We ran r2SCAN+rVV10 on the reaction O-Sn(NMe2)3* + OH → O-Sn(NMe2)2(OH)* + NMe2 (ligand's substitution by a radical; following O-H* + Sn(NMe2)4 → O-Sn(NMe2)3* + HNMe2; the grafted Sn is bonded to one O of the surface) on α-cristobalite SiO<sub>2</sub>(101) with 4.9 Q3 silanols (single Si-OH) per nm² (1.63 nm² cell) (remark: the saddle may be that of another motion) and found that its d(Sn–O) at the TS (bond formed) is 1.96 Å, its transition-state interatomic distance of the Sn–N bond broken in the reaction is 3.15 Å and its minimum possible magnitude of the imaginary frequency at the saddle point is 57 cm⁻¹.